SnTe<sub>2</sub> (#164) | rev-vdW-DF2, for its lowest face | surface energy γ: 0.28 J/m² | WF: 5.19 eV
Mg<sub>4</sub>BaSi<sub>3</sub> (#123) | r²SCAN+rVV10, for its lowest face | surface energy γ: 0.87 J/m² | WF: 3.52 eV